Computed values

La2NiI2 (P-3m1) by a learned potential, which relaxed it where DFT didn't → volume, as a learned potential alone relaxes it 33.59 Å³ per atom, formation energy, as a learned potential alone relaxes it -1.034 eV per atom, energy above rivals, as a learned potential alone relaxes it 97 meV per atom
AcTe3S (P2_1/m, No. 11) by r2SCAN+rVV10 → density 6.79 g/cm³, cohesive energy 4.07 eV/atom, states at Fermi level 0.212 per eV per atom